Calculated properties

* Li4AgBr5 (space group I4/mmm), at 1 GPa: B3LYP calculated lowest direct bandgap 5.059 eV
* Cu₃In₂AlO₆ (space group P-3m1, no. 164), +1% biaxial strain parallel to (10-10): DFT-PBEsol electron effective mass 0.53 m0